When Ca at an interstitial site (Ca_{i}) in ordered CdTe0.2Se0.8 (P3m1, #156) is calculated with the study of a defect (r²SCAN+rVV10, against HSE06's band edges), the mid-gap defect formation energy in the most favourable chemical-potential limit is 1.11 eV and the energy to form the interstitial from its elemental reservoir at a mid-gap Fermi level is -2.11 eV.
When Rh on Ti's site in TiGeO4 (Cmmm) is calculated with the study of a defect (r²SCAN, against HSE06's band edges), the mid-gap defect formation energy in the most favourable chemical-potential limit is 0.40 eV.